Calculated properties

r²SCAN run on NH4NiCl3 (space group #140) finished: volumetric mass density = 2.70 g/cm^3, E_hull (compound itself excluded from the hull) = 25 meV atom⁻¹, atomisation energy per atom = 3.29 eV/atom
r²SCAN run on Ag5Cd2O6 (space group P-31m) finished: volumetric mass density = 7.57 g/cm^3, E_hull (compound itself excluded from the hull) = 118 meV atom⁻¹, atomisation energy per atom = 2.95 eV/atom, Fermi-level density of states = 0.65 per eV per atom
r²SCAN run on Ta10W6PdSe2 (space group #139) finished: volumetric mass density = 15.81 g/cm^3, E_hull (compound itself excluded from the hull) = 43 meV atom⁻¹, atomisation energy per atom = 7.41 eV/atom, Fermi-level density of states = 0.57 per eV per atom
PBE run on ScIr3H (space group Pm-3m) finished: volumetric mass density = 16.21 g/cm^3, E_hull (compound itself excluded from the hull) = 37 meV atom⁻¹, atomisation energy per atom = 6.12 eV/atom, Fermi-level density of states = 0.66 per eV per atom
r²SCAN run on LiLuGe (space group #189) finished: volumetric mass density = 7.40 g/cm^3, E_hull (compound itself excluded from the hull) = -84 meV atom⁻¹, atomisation energy per atom = 4.02 eV/atom, Fermi-level density of states = 0.05 per eV per atom
r2SCAN+U run on Ag2V2F15 (space group #12) finished: volumetric mass density = 3.25 g/cm^3
r2SCAN+rVV10 run on K2LiCuTe2 (space group #187) finished: volumetric mass density = 3.86 g/cm^3, E_hull (compound itself excluded from the hull) = 41 meV atom⁻¹, atomisation energy per atom = 3.03 eV/atom
r²SCAN run on Li3Ni3In2 (space group #122) finished: volumetric mass density = 6.38 g/cm^3, E_hull (compound itself excluded from the hull) = 82 meV atom⁻¹, atomisation energy per atom = 3.09 eV/atom, Fermi-level density of states = 0.47 per eV per atom
r2SCAN+rVV10 run on BeBS2 (space group I-42m) finished: volumetric mass density = 2.08 g/cm^3, atomisation energy per atom = 4.70 eV/atom
r²SCAN run on ReCN (space group #186) finished: volumetric mass density = 12.59 g/cm^3, E_hull (compound itself excluded from the hull) = 23 meV atom⁻¹, atomisation energy per atom = 6.67 eV/atom
r²SCAN run on elpasolite Rb2KCuF6 finished: volumetric mass density = 3.84 g/cm^3, E_hull (compound itself excluded from the hull) = -36 meV atom⁻¹, atomisation energy per atom = 3.73 eV/atom
PBE run on Ti2GaN (space group #194) finished: volumetric mass density = 5.68 g/cm^3, E_hull (compound itself excluded from the hull) = -65 meV atom⁻¹, atomisation energy per atom = 5.83 eV/atom, Fermi-level density of states = 0.43 per eV per atom; vs experiment: density = 5.73 g/cm³ (hexagonal, from lattice parameters)
r²SCAN run on Sr2CoMnO5 (space group #8) finished: volumetric mass density = 5.32 g/cm^3, E_hull (compound itself excluded from the hull) = 146 meV atom⁻¹, atomisation energy per atom = 5.14 eV/atom
r²SCAN run on Ba5Pd5Pt (space group Amm2) finished: volumetric mass density = 7.33 g/cm^3, E_hull (compound itself excluded from the hull) = 44 meV atom⁻¹, atomisation energy per atom = 3.92 eV/atom, Fermi-level density of states = 0.18 per eV per atom
PBE run on BeO (space group #194), spin-paired calculation finished: volumetric mass density = 2.17 g/cm^3, atomisation energy per atom = 6.06 eV/atom; vs experiment: BeO (P63mc): cohesive energy = 6.07 eV per atom; BeO (wurtzite, P63mc): density = 3.01 g/cm³ (X-ray density)
HSE06+D3 run on Ag2TcI6 (space group #148) finished: volumetric mass density = 6.32 g/cm^3
r2SCAN+rVV10 run on YAgS2 (space group #166) finished: volumetric mass density = 5.13 g/cm^3, E_hull (compound itself excluded from the hull) = 29 meV atom⁻¹, atomisation energy per atom = 4.96 eV/atom
r²SCAN run on Ca4Co3H12 (space group #229) finished: volumetric mass density = 3.35 g/cm^3, E_hull (compound itself excluded from the hull) = 8 meV atom⁻¹, atomisation energy per atom = 3.20 eV/atom, Fermi-level density of states = 0.08 per eV per atom
r²SCAN run on CuMn2(HAsO4)2(OH)2 (space group #14) finished: volumetric mass density = 3.91 g/cm^3, E_hull (compound itself excluded from the hull) = 52 meV atom⁻¹, atomisation energy per atom = 4.18 eV/atom
r²SCAN run on NaCaBN2 (space group #63) finished: volumetric mass density = 2.51 g/cm^3, E_hull (compound itself excluded from the hull) = -4 meV atom⁻¹, atomisation energy per atom = 4.88 eV/atom
r2SCAN+rVV10 run on TlFe4S4 (space group I4/mmm) finished: volumetric mass density = 5.56 g/cm^3, E_hull (compound itself excluded from the hull) = 51 meV atom⁻¹, atomisation energy per atom = 4.27 eV/atom, Fermi-level density of states = 0.59 per eV per atom
r²SCAN run on ullmannite-type PdSbTe finished: volumetric mass density = 8.19 g/cm^3, E_hull (compound itself excluded from the hull) = -34 meV atom⁻¹, atomisation energy per atom = 3.35 eV/atom, Fermi-level density of states = 0.44 per eV per atom
r²SCAN run on K3Zn2F7 (space group #139) finished: volumetric mass density = 3.66 g/cm^3, E_hull (compound itself excluded from the hull) = -1 meV atom⁻¹, atomisation energy per atom = 3.83 eV/atom
r²SCAN run on LuMn2S4 (space group Fd-3m) finished: volumetric mass density = 4.56 g/cm^3, E_hull (compound itself excluded from the hull) = 175 meV atom⁻¹, atomisation energy per atom = 4.53 eV/atom, Fermi-level density of states = 0.42 per eV per atom
r²SCAN run on Rb2MnF5 (space group #123) finished: volumetric mass density = 3.53 g/cm^3, E_hull (compound itself excluded from the hull) = -22 meV atom⁻¹, atomisation energy per atom = 4.16 eV/atom
r2SCAN+U run on Fe3CrO6 (space group #155) finished: volumetric mass density = 5.20 g/cm^3, E_hull (compound itself excluded from the hull) = 21 meV atom⁻¹
r²SCAN run on K4Ti2Ta2O11 (space group #166) finished: volumetric mass density = 4.77 g/cm^3, E_hull (compound itself excluded from the hull) = 45 meV atom⁻¹, atomisation energy per atom = 6.03 eV/atom
BEEF-vdW run on CdClF (space group #198) finished: volumetric mass density = 4.84 g/cm^3
PBE run on Ca2CuSi3 (space group #51) finished: volumetric mass density = 3.09 g/cm^3, E_hull (compound itself excluded from the hull) = 6 meV atom⁻¹, atomisation energy per atom = 4.01 eV/atom, Fermi-level density of states = 0.23 per eV per atom
r²SCAN run on Ba4Al3Si5 (space group #187) finished: volumetric mass density = 3.94 g/cm^3, E_hull (compound itself excluded from the hull) = 9 meV atom⁻¹, atomisation energy per atom = 3.98 eV/atom, Fermi-level density of states = 0.40 per eV per atom
r²SCAN run on Fe4Rh5 (space group #123) finished: volumetric mass density = 10.06 g/cm^3, E_hull (compound itself excluded from the hull) = 22 meV atom⁻¹, atomisation energy per atom = 5.28 eV/atom, Fermi-level density of states = 0.47 per eV per atom
r²SCAN run on melilite-type Na2ZnV2O7 finished: volumetric mass density = 3.14 g/cm^3, E_hull (compound itself excluded from the hull) = 12 meV atom⁻¹, atomisation energy per atom = 5.08 eV/atom